Simulation summary

At the r2SCAN level, AlNiHf$_{4}$ (I422, No. 97) shows a length of lattice vector a of 6.714 Å and a c-axis lattice parameter of 5.004 Å. At the HSE06 level, α-dicobalt silicide(110) (4.4 Å slab) (remark: doubtful: it includes the strain energy of another functional's geometry) shows a surface formation energy of 1.57 J/m^2. At the PBEsol level, germanium replacing silicon (next to 6 Ni, 1 Ru and 6 Si) in Ni$_{3}$RuSi$_{4}$ (R3, No. 146) (1/16 substitution) shows a density of states within about 0.4 eV of the Fermi energy of 0.314 states/eV per atom. At the SCAN level, aluminum orthoniobate(010) (P2$_{1}$2$_{1}$2, No. 18) (9.9 Å slab) shows an EA of 4.02 eV.